- AuSe$_{6}$Cl$_{2}$ (P$\bar{1}$, no. 2): r²SCAN, from the Fermi surface average plasma frequency 2.18 eV